DFT results

According to DFT-r2SCAN, MnGeO4 (P2/c) has a volume per atom of 9 A^3/atom.